First-principles data

- AgAl (R-3m, No. 166), (11-20)-oriented surface, 8.7 Å thick film: PBEsol electron work function 4.45 eV
- TaNbP2 (Pc), (010) surface, 4.7 Å film: WC electron work function 4.63 eV
- 3R-copper indium oxide, (10-10)-oriented surface, 5.7 Å thick film: PBE electron work function 5.49 eV
- FeB-type titanium monosilicide (Pnma, No. 62), (001)-oriented surface, 9.9 Å thick film: PBEsol electron work function 4.14 eV
- Sn4Ge3 (C2/m, No. 12), (001)-oriented surface, 12.1 Å thick film: SCAN electron work function 4.33 eV
- L12 Pd3Sn (Pm-3m, No. 221), (111)-oriented surface, 11.5 Å thick film: PBEsol electron work function 4.79 eV
- TiMoTe4 (Pmn21), sheet, 1 layer: rev-vdW-DF2 (remark: doubtful) electron work function 5.18 eV
- Ta2VC3 (I4/mmm, No. 139), (110)-oriented surface, 8.8 Å thick film: PBE electron work function 3.75 eV
- MgRh, (110) film, about 11 Å thick: PBEsol electron work function 4.37 eV
- HfTiSi2 (P21/m, No. 11), (010)-oriented surface, 5.6 Å thick film: PBE electron work function 3.94 eV
- SrCo2P2 (I4/mmm, No. 139), (101)-oriented surface, 3.5 Å thick film: PBEsol electron work function 4.60 eV
- rutile iridium dioxide, (110)-oriented surface, 16.0 Å thick film: LDA electron work function 6.44 eV
- W4Mo, (100) film, about 13 Å thick ({211} on the underlying cubic axes): PBE electron work function 4.34 eV
- LuGa3 (Pm-3m), (111) surface, 4.8 Å film: LDA electron work function 3.75 eV
- Ti3CoPd2Ge3 (Amm2, No. 38), (010)-oriented surface, 11.5 Å thick film: r2SCAN electron work function 3.86 eV
- TiMoN2 (P-6m2, No. 187), (11-20)-oriented surface, 7.1 Å thick film: PBEsol electron work function 4.08 eV
- CaPd2Si2 (I4/mmm, No. 139), (100)-oriented surface, 6.2 Å thick film: PBEsol electron work function 4.01 eV
- FeOCl (ferric oxychloride) (Pmmn, No. 59), sheet, 1L nanosheet: LDA (remark: not the ground state) electron work function 6.22 eV
- hcp zinc, (0001)-oriented surface, 7.4 Å thick film: PBEsol electron work function 4.40 eV; vs expt.: work function 4.26 eV ((0001) face, photoelectric)
- HfTiGe2Si2 (C2, No. 5), (100)-oriented surface, 4.3 Å thick film: PBEsol electron work function 4.28 eV
- HfTaSe2Te2 (Pm, No. 6), sheet, thickness of 3 layers: PBE+D3(BJ) (remark: doubtful) electron work function 4.72 eV
- NiSi (nickel monosilicide), (001) film, ca. 11 Å thick, outermost nickel exchanged for cobalt: PBE electron work function 4.33 eV
- HfSiSe (hafnium silicon selenide) (P4/nmm, No. 129), (100)-oriented surface, 9.0 Å thick film: r2SCAN electron work function 4.68 eV
- Ag (elemental silver) (C2/m, No. 12), (100)-oriented surface, 8.8 Å thick film: PBE electron work function 4.17 eV; vs expt.: Ag (Fm-3m): work function 4.6 eV ((100) face)
- HfTa2Si6 (C222), (001) surface, 19.9 Å film: r2SCAN electron work function 4.14 eV
- WTiTe3Se, sheet: PBE (remark: doubtful) electron work function 5.12 eV
- Ir4ZnAlB4 (C2/m), (110) surface, 11.3 Å film: PBEsol electron work function 4.95 eV
- WP (tungsten phosphide) (P-6m2, No. 187), (11-20)-oriented surface, 9.6 Å thick film: revPBE electron work function 4.55 eV
- TiN (titanium mononitride), (110)-oriented surface, 8.9 Å thick film: PBEsol electron work function 3.12 eV; vs expt.: TiN (Fm-3m): work function 3.75 eV
- Pt3Te2 (I4/mmm, No. 139), sheet, thickness of 2 layers: PBE+D3(BJ) electron work function 3.74 eV
- costibite (cobalt antimony sulfide), (100)-oriented surface, 5.4 Å thick film: PBEsol electron work function 4.75 eV
- Mn2BiAs (P-6m2, No. 187), (11-20)-oriented surface, 7.6 Å thick film: WC electron work function 4.28 eV